Calculated properties

formula	symmetry	system	theory	remark	result
monoclinic HfO2	P21/c	F on O's site next to a vacancy of O, on the O site with 4 Hf neighbours at a mean 2.20 Å and the O site with 3 Hf neighbours at a mean 2.08 Å, net spin 1 μB at charge +2 and 0 μB at charge +1, in a metastable form at charge +2	HSE06	the pair isn't bound at some charges; the host also self-traps holes; such energies were too low in their lab check	vertical emission energy for radiative hole capture at charge state +1 2.41 eV; optical ionization energy (vertical) for hole detrapping from charge +2 4.41 eV
a-InGaZnO<sub>4</sub> (low density, 5.24 g/cc)	-	O atom (bonded to 1 In and 2 Zn; 2.93 Å from the defect) at interstitial H (charge -1; as H on metal; nearest metals Zn at 1.7 Å, Zn at 1.8 Å, Zn at 3.5 Å, Ga at 3.6 Å and In at 3.7 Å)	r²SCAN	not checked against measurements; a learned potential made the glass; usually not the lowest form at this charge; includes a lasting rearrangement of the glass; without the cell's charged background, about 0.2 eV higher per unit of positive charge; with the core hole its sign may differ	O 1s binding energy shift in the initial-state approximation, relative to the O mean in the pristine film -0.39 eV; initial-state chemical shift of the O 1s XPS binding energy from the same atom's defect-free value -0.36 eV
non-crystalline In<sub>2</sub>O<sub>3</sub>	-	In atom (bonded to 6 O at 2.05 to 2.54 Å), melt-quench model no. 3, without defects	HSE06 on r2SCAN geometries	such values missed their lab check, which had only other elements; a learned potential made the glass	indium-115 quadrupolar coupling C_Q 315 MHz
amorphous SiO<sub>2</sub> surface model (OH coverage = 4.1 nm⁻²)	-	band of the antisymmetric Hf-Cl stretch of Cl bonded to Hf (mixed with the torsion of OH bonded to Si; one mode per cell) at the reacting site after the step O-H* + HfCl4 → O-HfCl3* + HCl, 1.5 nm² per periodic cell	rev-vdW-DF2	such values missed their lab check in r2SCAN+rVV10; one small patch, and a learned potential made the glass; the product may have lower forms; less sure, as it couples to atoms that were held	band position (harmonic approximation) 322 cm⁻¹
the reaction Al(C2H5)3* + TaCl5* → Al(C2H5)3Cl* + TaCl4* on Al-terminated Al3Ta(110)	-	-	harmonic transition-state theory on RPBE//rev-vdW-DF2	the program warned about an electronic state; close to its periodic image, so may depend on the cell's size; a lower path, on which other bonds change too, may exist; a much lower path may exist; no saddle was found on the path; further bonds break past the saddle	log10 of the forward rate constant in site⁻¹ s⁻¹ at 200 °C and unit coverages -7.6; log10 of the forward rate constant in site⁻¹ s⁻¹ at 300 °C and unit coverages -3.9; log10 of the forward rate constant in site⁻¹ s⁻¹ at 400 °C and unit coverages -1.3; log10 of the reverse rate constant in s⁻¹ at 300 °C, per site at unit coverages -14.5
amorphous In-Ga-Zn oxide (In:Ga:Zn = 1:2:1)	-	Ga atom (bonded to 4 O; 3.74 Å from the defect) at interstitial H (charge -1; as a hydroxyl; nearest metals In at 2.6 Å, Ga at 2.6 Å, In at 2.6 Å, Ga at 2.9 Å and Ga at 3.3 Å)	r²SCAN	such values missed their lab check; a learned potential made the glass; metals trap two of the electrons, and in HSE06 such forms are almost never as stable as charge +1; includes a lasting rearrangement of the glass	⁷¹Ga quadrupolar coupling constant C_Q 18.6 MHz; EFG asymmetry parameter η 0.48
pair of neutral Cu and Cd atoms in vacuum	-	lowest state found, head-on (180° c.m. scattering), c.m. energies	scalar-relativistic r2SCAN	not checked against measurements	r<sub>min</sub> at 1000 eV 0.618 Å; r<sub>min</sub> at 3000 eV 0.4468 Å
dissociative electron attachment to gas-phase Ge(OH)<sub>3</sub> producing Ge(OH)<sub>2</sub>⁻ and OH	-	-	PBE0-D3(BJ)//ωB97X-D3(BJ)	not checked against measurements	0 K thermochemical limit for the reaction 1.94 eV
bare Mo(110) surface	-	C atom (in CO; bonded to O, and to 3 Mo of the surface) of reacted COS (split into CO (on Mo) and S (on Mo)), 0.89 nm⁻² coverage	r2SCAN ΔSCF on r2SCAN+rVV10 geometries	not checked against measurements; other products may be lower	C 1s CLS with the bare substrate's work function added, vs. gaseous COS (C site bonded to O and S) -6.07 eV; initial-state part of the C 1s shift (relative to C bonded to O and S in gaseous COS, after adding the adsorbate-free surface's work function) -1.50 eV; final-state (screening) part of the C 1s shift (relative to C bonded to O and S in gaseous COS, after adding the adsorbate-free surface's work function) -4.57 eV
the reaction cyclo[CH(SiCl3)CHCHCHCH]* → (Cp)* + SiCl3* on Si-terminated TiSi(210) (axes b < c < a)	-	-	rev-vdW-DF2	this method missed its lab check	activation energy from the adsorbed reactant 0.64 eV; TS energy vs. gas-phase reactant -0.38 eV
the reaction CHOH* → COH* + H* on Co/Si-terminated CoSi2(110)	-	-	harmonic transition-state theory on optB88-vdW//rev-vdW-DF2	the same calculation in rev-vdW-DF2 missed its lab check on barriers	log₁₀ of the forward rate constant k<sub>f</sub> (s⁻¹) at 200 °C 2.7; log₁₀ of the forward rate constant k<sub>f</sub> (s⁻¹) at 300 °C 4.5; log₁₀ of the forward rate constant k<sub>f</sub> (s⁻¹) at 400 °C 5.8; log10 of the reverse rate constant in s⁻¹ at 300 °C, per site at unit coverages 7.8
TiCp(NMe2)3 adsorbed on hydroxylated α-Al2O3(0001), with 15.3 bridging OH per nm²	-	coverage 0.73 per nm², intact	rev-vdW-DF2//r2SCAN+rVV10	not checked against measurements	E<sub>ad</sub> (negative values indicate attraction to the surface) -0.84 eV
monoclinic HfZrO<sub>4</sub>	Pc	Ag<sub>Hf</sub> center, polar orthorhombic phase, Hf and Zr in alternate (001) planes, charge -3, atom: Hf with 7 O at 1.95 to 2.27 Å, 3.7 Å from the defect	r²SCAN	-	ground-state Bader charge of Hf 2.61 e; change in Hf Bader charge relative to the perfect crystal -0.05 e
P on Si's site with added H near the interface of HfO2/SiO2 on Si0.75Ge0.25(001) strained to Si	-	distance into Si<sub>0.75</sub>Ge<sub>0.25</sub> from interface 1: 3.1 Å (upper (001) face of Si<sub>0.75</sub>Ge<sub>0.25</sub>, SiO<sub>2</sub> overlayer)	TASK	one site in one model; one charge is only metastable; the passivant doesn't stay bonded at the defect; the same calculation in HSE06 missed its lab check	ε(+2/0) − E<sub>VBM</sub>, Si<sub>0.75</sub>Ge<sub>0.25</sub> -0.41 eV
CHCO* → CHC* + O* on Ru(10-15)	-	-	r2SCAN+rVV10//rev-vdW-DF2	the same calculation in rev-vdW-DF2 missed its lab check	activation energy from the adsorbed reactant 0.70 eV
wurtzite GaN	P6<sub>3</sub>mc	V<sub>N</sub> center, charge +2, spin 1/2, about C3v symmetry, nucleus: Ga with 3 N at 1.88 Å, 3.58 Å from the atom with the most spin	r2SCAN on HSE06 geometries	this charge is never the stable one	e²qQ/h for ⁶⁹Ga 90.5 MHz; local spin population from Voronoi analysis 0.109 electrons